First-principles data

When the complex formed by Lu incorporated on the Hf sublattice and Nb incorporated on the Hf sublattice (Lu_Hf–Nb_Hf) in monoclinic HfO₂ (charge +1, spin 1/2, about C1 symmetry, nucleus: Nb with 7 O at 1.89 to 2.25 Å, part of the defect, 3.7 Å from the atom with the most spin) is calculated with DD-PBE0 on HSE06 geometries, the net spin on the atom (in its Voronoi cell) is -0.002 electrons.

We ran DD-PBE0 on HSE06 geometries on Pt incorporated on the Si sublattice (Pt_Si) in 4H-SiC (4H polytype, charge -1, spin 3/2, on the hexagonal site of Si, about C3v symmetry, nucleus: Si with 4 C at 1.84 to 1.90 Å, 3.11 Å from the atom with the most spin, mean of 3 alike) and found that its net spin on the atom (in its Voronoi cell) is 0.023 electrons.